r2SCAN ΔSCF on r2SCAN+rVV10 geometries gives a surface Pt atom (bonded to 9 Pt, and to Si of the adsorbate; 0.1 Å above the adsorbate-free surface's top heavy atom) beside the adsorbed product of the step SiH4 → SiH3* + H* on adsorbate-free Pt(111) (coverage 0.94 per nm²) (remark: its lab check passed, but had no case like this; the program warned about the relaxation's electronic state; the product may have lower forms) a BE(Pt 4f7/2) relative to the Fermi edge with single-line experimental calibration of 71.49 eV, a ΔBE(Pt 4f7/2) vs. the substrate peak of 0.43 eV, an initial-state component of the Pt 4f7/2 binding energy shift with respect to the substrate line of -0.07 eV and a Pt 4f7/2 core-level shift from the substrate line (final-state part only) of 0.50 eV.